First-principles data

r2SCAN+rVV10, from the optical spectrum run on Sc3Sb2Se (Immm, #71) finished: plasma energy of the free electrons = 3.75 eV
r2SCAN, from the optical spectrum run on Hf3ZrBN3 (Pm-3m, #221) finished: plasma energy of the free electrons = 5.67 eV
r2SCAN, from the optical spectrum run on SrInBi2 (P4/mmm, #123) finished: plasma energy of the free electrons = 6.28 eV
PBEsol, from the optical spectrum run on HfTaN (P4/nmm, #129), wavelength: 555, thickness: 200 finished: plasma energy of the free electrons = 5.32 eV
r2SCAN, from the optical spectrum run on Sb4AsSe7 (P-3m1, #164) finished: plasma energy of the free electrons = 2.24 eV
r2SCAN, from the optical spectrum run on Bi (C2/m, #12) finished: plasma energy of the free electrons = 9.02 eV
PBEsol, from the optical spectrum run on SrLaTe2 (R-3m, #166), wavelength: 1064, thickness: 10 finished: plasma energy of the free electrons = 3.59 eV
r2SCAN, from the optical spectrum run on Mg5Zn6 (Cmmm, #65) finished: plasma energy of the free electrons = 6.82 eV
r2SCAN, from the optical spectrum run on TaNb2B2 (P4/mbm, #127), wavelength: 633, thickness: 10 finished: plasma energy of the free electrons = 4.66 eV
r2SCAN, from the optical spectrum run on NbOsB (Pbam, #55) finished: plasma energy of the free electrons = 2.79 eV
r2SCAN, from the optical spectrum run on Tb2MnC4 (Ibam, #72) finished: plasma energy of the free electrons = 1.84 eV
r2SCAN, from the optical spectrum run on Zr6MnBi2 (P-62m, #189) finished: plasma energy of the free electrons = 1.98 eV
r2SCAN, from the optical spectrum run on ZnAl5O8 (F-43m, #216) finished: plasma energy of the free electrons = 3.05 eV
r2SCAN+rVV10, from the optical spectrum run on WRu3 (P-6m2, #187) finished: plasma energy of the free electrons = 7.04 eV
r2SCAN, from the optical spectrum run on B2 FeCo (Pm-3m) finished: plasma energy of the free electrons = 7.13 eV
r2SCAN, from the optical spectrum run on TiMoTc2 (Fm-3m) finished: plasma energy of the free electrons = 4.18 eV
r2SCAN+rVV10, from the optical spectrum run on Sb (Im-3m, #229) finished: plasma energy of the free electrons = 11.67 eV
r2SCAN, from the optical spectrum run on ScTiRu2 (Fm-3m, #225) finished: plasma energy of the free electrons = 6.22 eV
r2SCAN, from the optical spectrum run on TiPt4Zn3 (Pmma, #51) finished: plasma energy of the free electrons = 4.08 eV
r2SCAN, from the optical spectrum run on Cu2MnTe3 (Imm2, #44) finished: plasma energy of the free electrons = 3.95 eV
r2SCAN, from the optical spectrum run on Li2Cu7Zn3 (Fmmm) finished: plasma energy of the free electrons = 7.87 eV
r2SCAN, from the optical spectrum run on Sc2ZrN3 (Immm, #71) finished: plasma energy of the free electrons = 5.62 eV
r2SCAN+rVV10, from the optical spectrum run on SrNiSn2 (Cmcm, #63) finished: plasma energy of the free electrons = 4.43 eV
r2SCAN, from the optical spectrum run on Cu7Zn9 (Pm-3m, #221), wavelength: 633, thickness: 10 finished: plasma energy of the free electrons = 9.43 eV
r2SCAN, from the optical spectrum run on Nb4V2Si5 (Ibam, #72) finished: plasma energy of the free electrons = 2.65 eV
r2SCAN, from the optical spectrum run on LaMgCu2 (P63/mmc, #194) finished: plasma energy of the free electrons = 4.33 eV
r2SCAN, from the optical spectrum run on ScTe (P63/mmc, #194) finished: plasma energy of the free electrons = 2.33 eV
r2SCAN, from the optical spectrum run on Ca4Rh3C5 (C2/m, #12) finished: plasma energy of the free electrons = 2.23 eV
r2SCAN, from the optical spectrum run on LaIr5 (P6/mmm) finished: plasma energy of the free electrons = 5.30 eV
r2SCAN, from the optical spectrum run on ZrNb4 (C2/m, #12) finished: plasma energy of the free electrons = 6.13 eV
r2SCAN, from the optical spectrum run on Rh2MnAl (Fm-3m, #225) finished: plasma energy of the free electrons = 4.21 eV
r2SCAN+rVV10, from the optical spectrum run on alpha-Ti2Se finished: plasma energy of the free electrons = 2.15 eV